First-principles data

Q: What does LDA give for Li2CdSiTe4 in I-42m (remark: doubtful)?
A: The electron effective mass is 0.21 m_e.

Q: What does MVS give for YLuNi2Sb2 in P-4m2 (1 + 1 superlattice) (remark: doubtful)?
A: The electron effective mass is 0.72 m_e.

Task: estimate the r²SCAN+D3(BJ) result for monoclinic Zn₈Sn₃GeO₁₆ in Cm.
Answer: electron effective mass 0.24 m_e

Q: What does optB86b-vdW give for rhombohedral LiLa₂NbO₆ in R3 (remark: doubtful)?
A: The electron effective mass is 2.11 m_e.

Q: What does r²SCAN give for tetragonal LiNaAg₂I₄ in I4̄2m?
A: The electron effective mass is 0.29 m_e.

Q: What does mBEEF give for triclinic RbScC₂S₂O₄ in P1̄?
A: The electron effective mass is 1.11 m_e.

Task: estimate the optB88-vdW result for orthorhombic KTlSeS in Ima2 (remark: doubtful).
Answer: electron effective mass 0.40 m_e

Task: estimate the r²SCAN+D4 result for rhombohedral RbMg₄Sb₃ in R3̄m.
Answer: electron effective mass 0.30 m_e

Q: What does r²SCAN give for triclinic Ag₂Hg₄B₂Se₃S₅ in P1?
A: The electron effective mass is 0.10 m_e.

Task: estimate the r²SCAN result for rhombohedral K₄CdN₂ in R3̄m.
Answer: electron effective mass 0.34 m_e

Task: estimate the r²SCAN result for Ca2TaNO3 in Cmcm.
Answer: electron effective mass 0.31 m_e

Task: estimate the HSE result for Pb5S4Se in R3m.
Answer: electron effective mass 0.65 m_e

Task: estimate the HSE result for trigonal TiSi₅C₆ in P3m1.
Answer: electron effective mass 1.05 m_e

Q: What does r²SCAN+rVV10 give for tetragonal InGa₂AlSb₄ in P4̄2m?
A: The electron effective mass is 0.04 m_e.

Q: What does r²SCAN give for triclinic Cd₅STe₃Se in P1?
A: The electron effective mass is 0.10 m_e.

Task: estimate the mBJ result for ScKTe2 in P-3m1.
Answer: electron effective mass 0.86 m_e